Simulation summary

We ran DFT-r2SCAN on Ag₄ScCa₃ [P4/mmm] and found that its volume-normalized absorption cross section of a small nanosphere in water (400–700 nm) is 44 μm²/μm³ and its volume-normalized absorption cross section of a small nanosphere in water (700–1350 nm) is 7.5 μm²/μm³.
When Fe₂USi₂ [I4/mmm] is calculated with DFT-r2SCAN, the interband ε2 at 0.5 eV is 43, the interband ε2 at 0.75 eV is 42, the interband ε2 at 1 eV is 33, the interband ε2 at 1.25 eV is 25, the interband ε2 at 1.5 eV is 20 and the interband ε2 at 2 eV is 18.
When Ga₆Cu₆Ca [Immm] is calculated with DFT-r2SCAN, the spectral reflectance R(λ) at 450 nm is 65 %, the spectral reflectance R(λ) at 550 nm is 67 %, the spectral reflectance R(λ) at 633 nm is 66 % and the spectral reflectance R(λ) at 650 nm is 66 %.
We ran r2SCAN with spin–orbit coupling on C₁₆H₁₂F₂N₂O [P-1] and found that its r2SCAN Eg w/ SOC is 2.10 eV.